Simulation summary

elemental silicon (Si), Pt_Si–O_i pair, charge +1, spin 1/2, about Cs symmetry, nucleus: Si with 1 Pt at 2.33 Å and 3 Si at 2.35 to 2.37 Å, 2.33 Å from the atom with the most spin by HSE (remark: probably depends on the cell's size; the isotropic part lacks core polarization) => principal ²⁹Si hyperfine value (smallest in size) -6.07 MHz, principal ²⁹Si hyperfine value (middle in size) -6.88 MHz, principal ²⁹Si hyperfine value (largest in size) -53.2 MHz